Computed values

| Crystal | Space group | Case | Theory | Result |
|---|---|---|---|---|
| Hf6N5 | No. 12 | (10-1) slab | r²SCAN | surface formation energy 1.7 J/m^2 |
| antiperovskite Sc3InN | - | - | r²SCAN | modulus of rigidity (G) 89 GPa; Young modulus 212 GPa |
| Hf6Co7Al16 | No. 225 | - | r²SCAN | largest local moment 0.75 Bohr magnetons; μ0M 0.18 T; abs((N_↑ − N_↓)/(N_↑ + N_↓)) at EF 40 % |
| Th3Sn2N2 | C2/m | - | the RPA on the volume (on r2SCAN's orbitals) | equilibrium volume V0 within the random phase approximation (RPA) 24.52 Å³ per atom |
| Rb2GeS3 | No. 12 | - | HSE | computed VBM–CBM gap 3.4 eV |
| GaAl2P3 | No. 9 | - | r²SCAN | computed VBM–CBM gap 1.9 eV |
| RhPt3 | No. 139 | double counting: fixed, kelvin: 600 | r2SCAN+DMFT at 600 K with a fixed double counting, paramagnetic | DMFT spectral gap in the paramagnetic state 0.0 eV; DMFT quasiparticle mass enhancement m*/mb 1.10 |
| Cr2SiO4 | No. 70 | - | derived from the RPA on the spins' coupling (on r2SCAN+U's orbitals) | EFM − E_AFM for the lowest antiparallel configuration (RPA) 176 meV per magnetic atom |